DFT results

Compound; Symmetry; Functional; Ag 4d orbital occupancy per atom; Occupied Ag 4d band center relative to the Fermi level [eV]; Ge 4s orbital occupancy per atom; Occupied Ge 4s band center relative to the Fermi level [eV]; Ge 4p orbital occupancy per atom; Occupied Ge 4p band center relative to the Fermi level [eV]
Ag5Ca6Ge; Cmmm; DFT (r2SCAN); 9.9; -5.00; 1.8; -7.94; 4.2; -1.52